DFT results

tetragonal Ba3InSe4Br (I4/mcm, #140); r2SCAN+rVV10; per-axis rms displacement of Ba atoms from equilibrium at 0 K: 0.043 Å; per-axis rms displacement of In atoms from equilibrium at 0 K: 0.039 Å; per-axis rms displacement of Se atoms from equilibrium at 0 K: 0.049 Å; per-axis rms displacement of Br atoms from equilibrium at 0 K: 0.054 Å